First-principles data

Compound & Symmetry & Theory & Remark & Calculated band gap [eV] \\
\hline
HfRhAg3O5 & P-1, No. 2 & r2SCAN+rVV10 & - & 0.00 \\
K5Ag4TbCu4F32 & P4, tetragonal & HSE06 & 4f levels left out & 3.64 \\